According to HSE06 on r2SCAN geometries, an In atom (bonded to 5 O at 2.07 to 2.25 Å) in a-InGaZnO (In:Ga:Zn = 4:1:1) (quenched, defect-free, sample ID 6) (remark: such values missed their lab check, which had only other elements; a learned potential made the glass) has a C_Q (e²qQ/h) of ¹¹⁵In of 346 MHz.
According to HSE06 ΔSCF on r2SCAN+rVV10 geometries, a Zr atom (in C6H18N3Zr; bonded to 3 N, and to 2 N of the surface) of the adsorbed product of the step N-H* + Zr(NMe2)4 → N-Zr(NMe2)3* + HNMe2 on SiO2(101) (α-cristobalite, 4.9 NH2 nm⁻²) (surface coverage 0.61 nm⁻²) (remark: its lab check passed, but had no case like this; one of several forms of this termination; the surface is metastable, as it has a lower form; its calibration, in a metal, may not carry over; the product may have lower forms; less sure for a transition metal in a compound) has a Zr 3d5/2 binding energy (referenced to the vacuum level of the adsorbate-free surface, calibrated to one measured line) of 184.72 eV.